Computed values

We ran r2SCAN+rVV10 on the etch step *AlF + *F → AlF2(g) (the Al is an adatom, and takes F from the terrace) on Al(111) with 0.9×10¹⁴ F/cm² on its terrace (1.10 nm² cell) (remark: the saddle may be that of another motion) and found that its Al-F separation at the saddle point (bond formed in the reaction) is 3.60 Å, its Al-F distance at the transition state, a bond that the reaction breaks, shorter of two is 1.69 Å, its Al-F distance at the transition state, a bond that the reaction breaks, longer of two is 3.50 Å and its lower limit of the imaginary vibrational frequency at the transition state is 30 cm^-1.
When bis(tert-butylimido)bis(dimethylamido)molybdenum adsorbed on a full inhibitor layer of aniline (bound by aniline → C6H6N* + ½ H2; 2.6 per nm²) on bare (110) face of molybdenum (1.54 nm² cell, gas at 10 Pa) is calculated with transition-state theory on optB88-vdW//r2SCAN+rVV10 (remark: not checked against measurements; with estimated vibrations), the log10 of the fractional coverage of physisorbed or chemisorbed intact molecules in equilibrium with the gas at 250 °C, not counting reactions is -6.2.
We ran ωB97M-V//ωB97X-D3(BJ) on gaseous MnCp(OH) (name: (cyclopentadienyl)(hydroxo)manganese) (remark: spin-contaminated) and found that its C 2p contribution to the hole orbital after ionisation without geometry relaxation is 71 %, its Mn 3d contribution to the hole orbital after ionisation without geometry relaxation is 18 %, its O 2p contribution to the hole orbital after ionisation without geometry relaxation is 9 % and its rms radius of the hole orbital for vertical ionization is 2.0 Å.
We ran ωB97X-D3(BJ) on gaseous NbFCl (name: chlorofluoroniobium) and found that its harm. freq. (mode 1/3, ascending) is 68 cm^-1, its harm. freq. (mode 2/3, ascending) is 401 cm^-1 and its harm. freq. (mode 3/3, ascending) is 656 cm^-1.